DFT results

additional H atom in a-Ru80P20, in one cell, at the highest saddle of the easiest endless path, with nearby atoms Ru 1.69, Ru 1.71, Ru 1.75 Å away by r2SCAN meta-GGA (remark: a learned potential made the glass) -> imaginary vibrational frequency of H in the fixed host, lowest of three modes 661 cm^-1, ν_2 of H (fixed host, ν_1 ≤ ν_2 ≤ ν_3) 1312 cm^-1, highest of the three normal-mode frequencies of hydrogen in a rigid host 1862 cm^-1